Formula; System; Theory; Remark; Result
(101) surface of α-cristobalite SiO₂ with a single-silanol density of 4.9 nm⁻²; "C atom (in a molecule with no bond to the surface; bonded to 3 H and O; one of 3 alike) of intact adsorbed Si(nPr)(OMe)3, surface coverage 0.61 nm⁻²"; PBEsol ΔSCF on r²SCAN+rVV10 geometries; not checked against measurements; core-level C 1s binding-energy shift (relative to C bonded to 3 H and O in gaseous Si(nPr)(OMe)3, a mean over 3 such atoms) 0.23 eV
a-HfO₂ functionalized with OH at 6.7 groups/nm²; "C atom (in a molecule with no bond to the surface; bonded to H and 2 C; one of 2 alike) of intact adsorbed pyrrole, surface coverage 0.84 nm⁻²"; HSE06 ΔSCF on r²SCAN+rVV10 geometries; "not checked against measurements; one small patch, and a learned potential made the glass"; core-level C 1s binding-energy shift (relative to C bonded to H and 2 C in gaseous pyrrole) -0.80 eV